{"compound": "Σ17 (334)[1-10] symmetric tilt grain boundary in rock-salt TiN", "method": "PBEsol + Landauer transport", "remark": "the same calculation in r2SCAN missed its lab check on pure metals' clean boundaries", "RA product [fΩ m²]": 0.887, "R̄ [%]": 53.8, "Landauer–Büttiker conductance per unit area [×10¹⁵ S/m²]": 0.6066}
{"compound": "reaction RhCp(CO)2* + O* → Rh(cyclo[CCHCHCHCH])(CO)2* + OH* on Rh(111)", "method": "harmonic transition-state theory on r²SCAN+rVV10//rev-vdW-DF2", "remark": "the same calculation in rev-vdW-DF2 missed its lab check on barriers; a ligand is bound by another atom than usual; the slab's lower magnetic state isn't used", "log₁₀(k_−1/s⁻¹), reverse step, per site with θ = 1 for each reacting adsorbate, T = 300 °C": -2.5}
{"compound": "Cu5Sn2S7", "space_group": "C2", "system": "r2SCAN-relaxed structure, b < c < a", "method": "LAK + Boltzmann transport with a constant mean free path", "remark": "the same calculation in r2SCAN missed its lab check", "apparent carrier conc. n_Hall at 295 K (from magnitude of avg. R_H) [×10²² cm⁻³]": 0.514, "Hall mobility per nm of mean free path at 295 K [cm²/Vs]": 3.32}
{"compound": "amorphous In-Ga-Zn oxide (In:Ga:Zn = 1:1:2)", "system": "O atom (bonded to 1 Ga and 3 Zn at 1.97 to 2.05 Å), defect-free, quenched sample 5", "method": "r²SCAN", "remark": "such values missed their lab check; a learned potential made the glass", "¹⁷O C_Q [MHz]": -3.08, "quadrupole asymmetry parameter η": 0.81}
{"compound": "gaseous HfCl4(OMe2)⁺", "system": "doublet, cation of: tetrachloro(dimethyl ether)hafnium", "method": "ωB97X-D3(BJ)", "q_Hirshfeld(Hf) [e]": 0.67, "lowest net atomic charge on Cl from Hirshfeld population analysis [e]": -0.10, "most positive Hirshfeld charge on a single Cl atom [e]": 0.07, "Hirshfeld charge on the dimethyl ether ligand [e]": 0.43, "Hirshfeld ρ_s(Hf)": 0.01, "lowest Hirshfeld spin population among the chlorine atoms": 0.00}
{"compound": "Mo(110) with adsorbed SiHCl3", "method": "rev-vdW-DF2", "remark": "this method missed its lab check; some starts fell apart, so it may be short-lived", "adsorption energy ΔE_ads (exothermic negative) [eV]": -0.62, "formation energy referenced to gas-phase HCl, SiH4 and H2 [eV]": -3.04}
{"compound": "amorphous 1:3:6 indium-gallium-zinc oxide", "system": "Zn atom (neighbours O at 1.87, 1.96 and 1.98 Å; H at 1.77 Å; nearest metal Zn at 2.91 Å; 1.72 Å from the defect) at an O vacancy holding one H (charge +1; as H on metal; the missing O was bonded to 1 Ga and 3 Zn; nearest metals Zn at 1.7 Å, Zn at 1.9 Å, Zn at 2.2 Å, Ga at 2.9 Å and Zn at 2.9 Å)", "method": "HSE06 on r²SCAN geometries", "remark": "such values missed their lab check; a learned potential made the glass", "C_Q (e²qQ/h) of ⁶⁷Zn [MHz]": -19.0, "quadrupole asymmetry parameter η": 0.26}
{"compound": "Si dangling bond bonded to two O atoms and one Si atom near the interface between SiO2 and Si(111)", "system": "1.4 Å into the amorphous SiO2 from interface 1, total charge +1, reaction: Si-H + H on an anion → bare Si + H2", "method": "HSE06", "remark": "one path at one site in one model; the reactants have a lower arrangement; this method missed its lab check", "energy of the initial state with respect to a lone neutral dangling bond, a free H2 molecule and a hole at the Si VBM [eV]": -0.93}
{"compound": "cyclo[CH2CH2CH2CH2CH2CH]* on Al-terminated Al3Ti(110)", "method": "RPBE//rev-vdW-DF2", "remark": "the same calculation in rev-vdW-DF2 missed its lab check", "ΔE_f [CH4(g)/H2(g) reference] [eV]": 5.81}
{"compound": "the gas-phase silylation TiF4 + Si2Cl6 → Ti(SiCl3)F3 + SiCl3F", "method": "transition-state theory with Eckart tunneling on ωB97M-V//ωB97X-D3(BJ)", "remark": "not checked against measurements; a far lower saddle may exist; another path may be far faster", "high-pressure-limit log₁₀(reaction efficiency per collision) at 100 °C": -32.5, "high-pressure-limit log₁₀(reaction efficiency per collision) at 200 °C": -26.8, "high-pressure-limit log₁₀(reaction efficiency per collision) at 300 °C": -23.0, "high-pressure-limit log₁₀(reaction efficiency per collision) at 400 °C": -20.4}
{"compound": "a-SiC:H with 42 at.% H (modeled as Si40C44H60)", "system": "one H2O molecule, single-cell bottleneck, ring: 9 Si + 9 C, centre to nearest atom of unperturbed glass: 1.56 Å, shortest contact: H–H 1.46 Å", "method": "transition-state theory on r²SCAN+rVV10", "remark": "not checked against measurements; the glass is a bond-switching model; may hold only below about 10^5 Pa; a lower path may be missing; uncertain by an order of magnitude or more; a real film may be far more permeable", "log₁₀[P/(mol m⁻¹ s⁻¹ Pa⁻¹)] (that cell, dilute gas, 25 °C)": -34.7}
{"compound": "(0001) face of beta-Si3N4 bearing 6.0 NH2 and 6.0 NH species per square nanometre", "system": "Si atom (in SiH2; bonded to 2 H, and to 2 N of the surface) of the adsorbed product of the step N-H* + N-SiH3* → (N)2SiH2* + H2 (earlier: SiH3(NiPr2) binds at N-H and loses NiPr2 as HNiPr2), adsorbed at a surface density of 0.67 × 10¹⁴ per cm²", "method": "HSE06 ΔSCF on r²SCAN+rVV10 geometries", "remark": "not checked against measurements; the product may have lower forms", "Si 2p3/2 photoelectron binding-energy shift ΔE_b, taking Si bonded to 3 H and N in gaseous SiH3(NiPr2) as zero [eV]": -1.73}
{"compound": "gas-phase dissociative ionization e⁻ + InEt2(hmds) → InEt(hmds) + C2H5⁺ + 2 e⁻", "system": "hmds: bis(trimethylsilyl)amido", "method": "ωB97M-V//ωB97X-D3(BJ)", "remark": "not checked against measurements", "thermodynamic threshold (T = 0 K) [eV]": 10.51}
{"compound": "ferroelectric lithium niobate", "space_group": "R3c", "system": "silicon incorporated on the oxygen sublattice", "method": "DD-RSH-CAM", "Si–O nearest-neighbour bond length for charge +6 [Å]": 1.77, "displacement of Si from the lattice site in charge state +6 [Å]": 3.21, "Si–O nearest-neighbour bond length for charge +4 [Å]": 1.76, "displacement of Si from the lattice site in charge state +4 [Å]": 2.10, "Si–O nearest-neighbour bond length for charge +3 [Å]": 1.76, "displacement of Si from the lattice site in charge state +3 [Å]": 2.09}
{"compound": "amorphous phase of Si4O5N2", "system": "one CH4 molecule", "method": "rev-vdW-DF2 on r²SCAN+rVV10 geometries", "remark": "not checked against measurements; a learned potential made the glass", "E_sol (most stable site, vs. free gas, < 0 if bound, median of 5 cells) [eV]": 0.00}
{"compound": "Ta2O5 (tantalum pentoxide)", "space_group": "C2/m", "method": "rev-vdW-DF2", "remark": "has imaginary modes", "maximum phonon frequency without LO-TO splitting [1/cm]": 1046, "zero-point energy [eV per atom]": 0.066, "molar vibrational entropy at 298 K (per mole of formula units) [J/(mol K)]": 151.1}
{"compound": "two-atom system of uncharged N and Ne in free space", "system": "lowest electronic state located, positive if the negative end points away from Ne", "method": "scalar-relativistic r²SCAN", "electric dipole moment μ(r = 2.2 Å) [D]": 0.23, "electric dipole moment μ(r = 2.4 Å) [D]": 0.12, "electric dipole moment μ(r = 2.6 Å) [D]": 0.06}
{"compound": "monoclinic Hf0.5Zr0.5O2, space group P21/c, doped with calcium (6.25% of cation sites) and containing 3.12% compensating oxygen vacancies", "system": "on a (001) polar-phase template at +2% epitaxial strain, in its own energetically favored orientation, one Hf15Zr15Ca2O62 quasirandom configuration", "method": "r²SCAN+rVV10", "remark": "not checked against measurements", "short lattice constant of the pseudocubic cell [Å]": 5.146, "intermediate axis length of the pseudocubic unit cell [Å]": 5.153, "long-axis lattice parameter of the pseudocubic cell [Å]": 5.362}
{"compound": "gas-phase reaction NbO(NMe2)3 → Nb(O)H(NMe2)2 + MeN=CH2", "method": "transition-state theory on PBE0-D3(BJ)", "remark": "not checked against measurements; the saddle lies below the separated products", "log10 of the first-order rate coefficient at the high-pressure limit, in s⁻¹, at 200 °C": -8.3, "log10 of the first-order rate coefficient at the high-pressure limit, in s⁻¹, at 300 °C": -4.5, "log10 of the first-order rate coefficient at the high-pressure limit, in s⁻¹, at 400 °C": -1.9}
{"compound": "a free-standing (001) film of 8 cation layers cut from polar orthorhombic (Pca21) ZrO2", "system": "polar axis c, with 1 × (F⁻ added on the positive face and O replaced by F on the negative face) per 27 Å² cell", "method": "PBEsol on r²SCAN+rVV10 geometries", "remark": "not checked against measurements; rough, as the bare film leaves this phase", "ΔE per added surface charge pair vs. the bare slab (HF consumed, H2O released, ΔE < 0 is favorable) [eV]": -1.679}
{"compound": "clean Ru(0001) surface", "system": "surface Ru atom (bonded to 9 Ru, and to 2 C of the adsorbate; 0.1 Å above the adsorbate-free surface's top heavy atom) beside intact adsorbed acetylacetone (enol), adsorbed at a surface density of 0.99 × 10¹⁴ per cm²", "method": "PBEsol ΔSCF on r²SCAN+rVV10 geometries", "remark": "its lab check passed, but had no case like this", "Ru 3d5/2 binding energy (referenced to the Fermi level, calibrated to one measured line) [eV]": 279.74, "Ru 3d5/2 binding energy shift relative to the substrate peak [eV]": -0.26}
{"compound": "two-atom system of uncharged Cr and Rh in free space", "system": "zero of energy at infinitely separated atoms, lowest electronic state obtained", "method": "scalar-relativistic LDA", "remark": "not checked against measurements", "interatomic potential at 1.2 Å [eV]": 32.67, "interatomic potential at 1.3 Å [eV]": 16.86, "interatomic potential at 1.4 Å [eV]": 7.523, "interatomic potential at 1.5 Å [eV]": 2.165, "interatomic potential at 1.6 Å [eV]": -0.857, "interatomic potential at 1.8 Å [eV]": -3.551}
{"compound": "amorphous In-Ga-Zn oxide (In:Ga:Zn = 3:1:2)", "system": "In atom (with a share of the trapped electrons; neighbours O at 2.05, 2.08, 2.27, 2.33 and 2.59 Å; nearest metal In at 2.82 Å; 3.59 Å from the defect) at interstitial H (charge -1; as a hydroxyl; nearest metals Zn at 2.2 Å, In at 2.5 Å, In at 2.7 Å, Ga at 3.3 Å and Ga at 3.3 Å)", "method": "r²SCAN", "remark": "not checked against measurements; a learned potential made the glass; the structure isn't a minimum in HSE06; it may ionize in a larger cell; metals trap two of the electrons, and in HSE06 such forms are almost never as stable as charge +1; includes a lasting rearrangement of the glass; without the cell's charged background, about 0.2 eV higher per unit of positive charge; with the core hole its sign may differ", "initial-state contribution to the In 1s binding energy shift from the average over In atoms in the defect-free film [eV]": 0.32, "In 1s binding energy shift without final-state effects, relative to the same atom in the absence of the defect [eV]": 0.69}
{"compound": "D022 Al3Hf(112) with 16.4 O atoms per nm², deposited at random and annealed", "system": "averaged over 2 independent structures, in-plane cell area 116 Å²", "method": "r²SCAN", "mean length of the Al–O bonds joining the added atoms to the substrate [Å]": 1.81, "mean length of the Hf–O bonds joining the added atoms to the substrate [Å]": 2.08}